trirutile LiNbWO6 / r2SCAN / ε_inf: 4.97 / frequency of the lowest-lying optic mode at the zone centre: 45 cm^-1 / top of the phonon spectrum at Γ with the LO–TO correction applied: 980 cm^-1
monoclinic Al2Te5 (C2/m, monoclinic) / r2SCAN / ε_inf: 10.02